Calculations on the N(i)^{0} defect in tetragonal tungsten disilicide [I4/mmm] (27-atom supercell) with DFT-PBE yield a largest shift of a host atom of 0.225 Å.
Calculations on the Ta(i)^{0} defect in MoSe4Ta [P-6m2] (24-atom supercell) with PBE+D3(BJ) yield a largest shift of a host atom of 0.145 Å.
With DFT-PBEsol, we obtain for the H(i)^{0} defect in KLiO6Ta2 [Pmm2] (30-atom supercell) a largest shift of a host atom of 0.377 Å.
With DFT-PBEsol, we obtain for a neutral O interstitial in TiRhCu2Al8 [P422] (24-atom cell) a largest shift of a host atom of 0.155 Å.
With DFT-PBEsol, we obtain for the O(i)^{0} defect in Mn3Ni2PtSb3 [P3m1] (36-atom supercell) a largest shift of a host atom of 0.402 Å.
Calculations on the N(i)^{0} defect in tungsten (32-atom supercell) with DFT-PBEsol yield a largest shift of a host atom of 0.341 Å.
Calculations on the Ga(i)^{0} defect in AlGaIn2O6 [P-6m2] (30-atom supercell) with DFT-PBE yield a largest shift of a host atom of 1.078 Å.
With DFT-PBE, we obtain for the H(i)^{0} defect in γ-molybdenum monocarbide [P-6m2] (36-atom supercell) a largest shift of a host atom of 0.051 Å.
With DFT-PBE, we obtain for the Vac(O)^{0} defect (site 4 of 4) in NbO8TaY2 [C2] (24-atom supercell) a largest shift of a host atom of 0.243 Å.
With rVV10, we obtain for the H(i)^{0} defect in graphite (carbon) [P63/mmc] (36-atom supercell) a largest shift of a host atom of 0.282 Å.
Calculations on the O(i)^{0} defect in rutile germanium dioxide [P42/mnm] (24-atom supercell) with DFT-PBE yield a largest shift of a host atom of 0.575 Å.
With DFT-PBEsol, we obtain for the Na(i)^{0} defect in sulfohalite (ClFNa6O8S2) (36-atom supercell) a largest shift of a host atom of 0.793 Å.
With DFT-PBE, we obtain for a neutral Si interstitial in GeSi5 [P3m1] (24-atom cell) a largest shift of a host atom of 0.156 Å.
With DFT-PBEsol, we obtain for the O(i)^{0} defect in wurtzite zinc telluride [P63mc] (36-atom supercell) a largest shift of a host atom of 0.473 Å.
With DFT-PBE, we obtain for the Ge(i)^{0} defect in Ge7Pb [P3m1] (32-atom supercell) a largest shift of a host atom of 1.890 Å.
With PBE+D3(BJ), we obtain for the Cu(i)^{0} defect in SSe7W4 [P3m1] (36-atom supercell) a largest shift of a host atom of 0.275 Å.
With DFT-PBE, we obtain for the O(i)^{0} defect in Al5GaN6 [Cm] (36-atom supercell) a largest shift of a host atom of 0.635 Å.
With PBE+D3(BJ), we obtain for the Cu(i)^{0} defect in Ga3InS3Se [P3m1] (32-atom supercell) a largest shift of a host atom of 0.272 Å.
With DFT-PBE, we obtain for a neutral Cu interstitial in SnCSi6 [P-42m] (32-atom cell) a largest shift of a host atom of 2.127 Å.
With DFT-r2SCAN, we obtain for the W(i)^{0} defect in ditungsten carbide [P-31m] (27-atom supercell) a largest shift of a host atom of 1.537 Å.
With DFT-PBEsol, we obtain for the Li(i)^{0} defect in AlGa3O6 [Cm] (30-atom supercell) a largest shift of a host atom of 0.262 Å.
With DFT-PBEsol, we obtain for the O(i)^{0} defect in F12GaRb4V [P-3m1] (36-atom supercell) a largest shift of a host atom of 0.834 Å.
Calculations on the H(i)^{0} defect in yttrium orthoaluminate [R32] (40-atom supercell) with DFT-PBEsol yield a largest shift of a host atom of 1.078 Å.
With DFT-PBE, we obtain for the C(i)^{0} defect in Ga4Li2PtRh [R-3m] (32-atom supercell) a largest shift of a host atom of 0.584 Å.